Computed values

We ran HSE06 on r2SCAN geometries on an O atom (bonded to 2 In and 1 Ga at 1.83 to 2.10 Å) in amorphous InGaZnO4 (a-InGaZnO4) (quenched structure 6, no defects) (remark: such values missed their lab check; a learned potential made the glass) and found that its ¹⁷O quadrupole coupling constant (C_Q) is 4.25 MHz.